Simulation summary

second transition state of water-phase Si-N scission in the silicon nitride model Si(NHSiH₃)₂(NH₂)-NH₂ by a HF₂⁻/NH₄⁺ etchant, 3 further explicit waters, etchant at 1 mol/L, its parts already together, associative path; at this point: Si-N breaks | ωB97M-V/SMD//B3LYP-D4 | Si-N Wiberg bond order (bond to the leaving group): 0.14 | IAO atomic charge at the Si centre: 1.80 e | leaving N atom charge (IAO): -0.83 e
Mg_2 cluster on a 1T-SnS₂ monolayer, best structure found, including reacted configurations | rev-vdW-DF2 (remark: the same calculation in r2SCAN+rVV10 missed its lab check; it reacts with the surface, and a lower structure may well be missing) | cluster binding energy per atom vs. separated adatoms on the surface (positive = bound): 0.13 eV | formation energy per atom with respect to bulk metal: -0.98 eV | binding energy per atom relative to free atoms (positive = bound): 2.35 eV
α-cristobalite SiO₂(101) surface with 4.9 single silanol groups per nm², C atom (in C8H24N4O3Ta; bonded to 2 H, N and O) of the adsorbed product of the step O-Ta(NMe2)4* + O3 → O-Ta(NMe2)3(NMeCH2-OOOH)* (earlier: Ta(NMe2)5 binds at O-H and loses NMe2 as HNMe2), adsorption density 0.61 nm⁻² | r²SCAN on r²SCAN+rVV10 geometries (remark: the product may have lower forms) | initial-state Bader charge of C (no core hole): 0.79 e | C Bader charge (core-hole state, incl. hole charge): -0.32 e | screening electrons gained by the adsorbate with the core hole (Bader count, which overstates charge transfer): 0.08
ZrHfO₄ [Pc], complex formed by tungsten at the hafnium position and fluorine at the oxygen position, polar orthorhombic phase, Hf and Zr in alternate (001) planes, charge -1, spin 1, on the O site with 2 Hf and 1 Zr at a mean 2.11 Å, about C1 symmetry, nucleus: O with 1 W at 2.05 Å, 1 Hf at 2.11 Å and 2 Zr at 2.13 to 2.22 Å, 2.05 Å from the atom with the most spin | DD-PBE0 on HSE06 geometries | ¹⁷O A_iso: 1.14 MHz | ¹⁷O dipolar hyperfine coupling T (A∥ = a_iso + 2T): 2.88 MHz | ¹⁷O nuclear quadrupole coupling e²Qq/h: -1.66 MHz | spin density integrated over the atom's Voronoi cell: 0.063 electrons
hexagonal La2O3 [P-3m1], Hf on La's site next to a vacancy of O, in its lowest form at each charge | DFT-HSE06 (remark: not checked against measurements) | trace of the relaxation volume tensor for q = +1, E_F at the VBM: -2.6 Å³ | trace of the relaxation volume tensor for q = +1, E_F at the CBM: -1.7 Å³ | strain derivative of the defect formation energy, dE_f/dε, for biaxial tension in the (001) plane, q = +1, E_F at the VBM: 81 meV/% | minimum ∂E_form/∂ε over orientations, uniaxial tension along [100] with lateral relaxation, charge state +1, Fermi level at E_v: -11 meV/% | maximum strain derivative of the defect formation energy over orientations, uniaxial tension along [100], charge state +1, Fermi level at the VBM: 54 meV/%
interstitial H near the interface of pseudomorphic In0.5Ga0.5P on GaAs(001), 4.2 Å into the GaAs from interface 1, bonded to 1 As + 1 Ga at charge +1, bonded to 1 Ga at charge -1 | DFT-HSE06 (remark: one site in one model; a metastable level; this method missed its lab check) | vertical transition level relative to the valence band maximum of GaAs, q = +1 → 0: 1.46 eV | Franck-Condon shift in the final state of the +1 → 0 charge transition: 0.24 eV | vertical transition level relative to the valence band maximum of GaAs, q = 0 → +1: 0.86 eV | Franck-Condon shift in the final state of the 0 → +1 charge transition: 0.36 eV | mass-weighted displacement ΔQ between charge states +1 and 0: 2.8 amu^½ Å
wurtzite GaN [P63mc], Be on Ga's site next to P on N's site, charge 0, spin 1/2, about Cs symmetry, nucleus: P with 3 Ga at 2.24 to 2.25 Å and 1 Be at 2.25 Å, part of the defect and with the most spin | DFT-HSE06 (remark: the isotropic part lacks core polarization) | isotropic hfcc a(³¹P): 268 MHz | anisotropic part of the ³¹P hyperfine tensor, (A∥ − a_iso)/2: 199 MHz
bixbyite In2O3 [Ia-3], N on O's site next to Sn on In's site, in its lowest form at each charge | DD-r²SCAN (remark: the supercell may bias an open shell's anisotropy; not checked against measurements) | biaxial strain coefficient of the defect formation energy ((001) plane, tensile positive), lowest value over all orientations, charge state +1, Fermi energy at the valence-band edge: -24 meV/% | (dE_f/dε_∥)_max over orientations, (001) biaxial strain, tension positive, q = +1, E_F = E_VBM: 28 meV/% | minimum ∂E_form/∂ε over orientations, uniaxial tension along [110] with lateral relaxation, charge state +1, Fermi level at E_v: -14 meV/% | maximum strain derivative of the defect formation energy over orientations, uniaxial tension along [110], charge state +1, Fermi level at the VBM: 20 meV/%
bare (110) face of GaAs, Ti atom (bonded to 4 Cl, and to As of the surface) of intact adsorbed TiCl4, adsorption density 0.74 nm⁻² | HSE06 ΔSCF on r²SCAN+rVV10 geometries (remark: not checked against measurements; less sure, as electrons probably drifted into a level that the hole pulls down; less sure for a transition metal in a compound) | Ti 2p3/2 CLS relative to Ti coordinated to 4 Cl in an isolated TiCl₄ molecule: -3.79 eV
reaction Ir(EtCp)(cod)* + O* → Ir(EtCp)* + cyclo[CH(O)CH2CH2CHCHCH2CH2CH]* on Ir(211), cod: 1,5-cyclooctadiene | optB88-vdW//rev-vdW-DF2 (remark: the same calculation in rev-vdW-DF2 missed its lab check; an adsorbate's ring lies on the surface, and has nearly left its metal; the barrier may be far too high, as the path may not begin at the reactant's lowest pose; only an estimate, as no saddle converged) | barrier height from the separately adsorbed reactants: 2.60 eV
β-Si₃N₄(0001) (clean, reconstructed surface), one impact of a neutral 50 eV Ar atom, normally incident, aimed 1.78 Å from N at depth 0.8 Å and 0.46 Å from Si at depth 1.9 Å, substrate temperature 0 K, depths relative to the highest substrate atom, negative above it | r²SCAN molecular dynamics (remark: one trajectory, not a mean) | potential energy change ΔV at 217.5 fs along the trajectory: 10.35 eV | potential energy change ΔV at 260.1 fs along the trajectory: 9.66 eV
C [Fd3̄m], complex formed by a nitrogen substitutional and a nitrogen substitutional, defect charge 0, local symmetry D3d | DFT-r2SCAN | average N–C distance over 3 neighbors for the second of the defect's two N atoms: 1.445 Å | mean separation of one of the defect's two nitrogen atoms from 3 neighbouring carbon atoms: 1.445 Å | total spin magnetic moment: 0 μB